Computed values

With SCAN+rVV10, we obtain for Si5Ge3Sn2 (R3m) a DOS near EF (about ±0.2 eV) of 0.061 states/eV per atom.
With optB88-vdW, we obtain for B27-TiB a DOS near EF (about ±0.2 eV) of 0.511 states/eV per atom.
With BLYP, we obtain for B19 TiPt a DOS near EF (about ±0.2 eV) of 1.118 states/eV per atom and a mean carrier speed at the Fermi energy of 3.137 10⁵ m/s.
With HSE03, we obtain for orthorhombic HfW₂N (Cmmm) a DOS near EF (about ±0.2 eV) of 0.568 states/eV per atom and a mean carrier speed at the Fermi energy of 3.834 10⁵ m/s.
With MS1, we obtain for RuIr5 (Cmmm) (+1% biaxial strain in the (001) plane) a DOS near EF (about ±0.2 eV) of 0.848 states/eV per atom.
Calculations on monoclinic AuInTe₄ (C2/m) ((001) biaxial strain, ε = -3%) with v2-sregTM yield a DOS near EF (about ±0.2 eV) of 0.436 states/eV per atom.
With BLYP, we obtain for trigonal Ti₂Nb₄C₃ (P3̄m1) a DOS near EF (about ±0.2 eV) of 0.874 states/eV per atom.
Calculations on WVIr2 (P4/mmm) with TM (remark: doubtful: the cell isn't fully relaxed) yield a DOS near EF (about ±0.2 eV) of 0.799 states/eV per atom and a mean carrier speed at the Fermi energy of 4.693 10⁵ m/s.
Calculations on tetragonal Pb₅C₄Ge (I4̄m2) ((001) biaxial strain, ε = -0.5%) with PBEsol yield a DOS near EF (about ±0.2 eV) of 0.154 states/eV per atom, a strain energy per atom of 0.368 meV/atom and an average in-plane stress (tensile positive) of -0.522 GPa.
Calculations on monoclinic Cu₄ZnAl (C2/m) with WC yield a DOS near EF (about ±0.2 eV) of 0.272 states/eV per atom.
Calculations on tetragonal HfFeNiSi₂ (I4̄m2) (under uniaxial strain of -2.4% in the [001] direction, other dimensions fixed) with r2SCAN+SOC yield a DOS near EF (about ±0.2 eV) of 0.505 states/eV per atom, a strain energy per atom of 8.997 meV/atom and a tension-positive uniaxial stress of -8.977 GPa.
With HSE06, we obtain for Ge3Sn (P3m1) a DOS near EF (about ±0.2 eV) of 0.122 states/eV per atom.
Calculations on trigonal Ta₂NbMoP₄ (P3m1) with LDA yield a DOS near EF (about ±0.2 eV) of 0.312 states/eV per atom.
With HSE06, we obtain for CuIn4P4Se (R3m) a DOS near EF (about ±0.2 eV) of 0.251 states/eV per atom.
Calculations on hexagonal YCdSi (P6̄2m) (using the YAgSi cell parameters) with PBEsol yield a DOS near EF (about ±0.2 eV) of 0.713 states/eV per atom.
Calculations on orthorhombic LuZnAl (Imma) with LDA (remark: doubtful: the average over energy may be far from the value at the Fermi level itself, and can even change the other way) yield a DOS near EF (about ±0.2 eV) of 0.650 states/eV per atom.
Calculations on hexagonal ordered W₂CSi₀.₅Ge₀.₅ (P6̄m2) (using the Ta₄C₂SiGe cell parameters) with LDA yield a DOS near EF (about ±0.2 eV) of 0.522 states/eV per atom.
With r²SCAN, we obtain for rhombohedral CoNiGe₄ (R3̄m) (at a pressure of 7.5 GPa) a DOS near EF (about ±0.2 eV) of 0.240 states/eV per atom.
Calculations on tetragonal MgLa₂Y (P4mm) with r2SCAN+SOC yield a DOS near EF (about ±0.2 eV) of 1.173 states/eV per atom.
Calculations on CaLa2Hg3 (P4/mmm) with HSEsol yield a DOS near EF (about ±0.2 eV) of 0.733 states/eV per atom.
Calculations on trigonal SrAlZn₂Si₂ (P3̄m1) (using the SrMgZn₂Si₂ cell parameters) with HSE06 yield a DOS near EF (about ±0.2 eV) of 0.217 states/eV per atom.
With revTPSS, we obtain for orthorhombic Nb₅Cr (Cmmm) a DOS near EF (about ±0.2 eV) of 1.267 states/eV per atom.
Calculations on trigonal Fe₂Ga₂S₅ (P3̄m1) (-1.2% strain applied along the [112̄0] axis) with PBEsol+SOC (remark: not the ground state) yield a DOS near EF (about ±0.2 eV) of 0.780 states/eV per atom, a maximum site-projected spin moment of 3.240 Bohr magnetons and a maximum on-site orbital magnetic moment (absolute value) of 0.105 Bohr magnetons.
Calculations on tetragonal TaIrCoNi (I4̄m2) with r²SCAN yield a DOS near EF (about ±0.2 eV) of 0.689 states/eV per atom, a mean carrier speed at the Fermi energy of 3.063 10⁵ m/s, a near-EF spin polarization of -38.16 % and a maximum site-projected spin moment of 1.621 Bohr magnetons.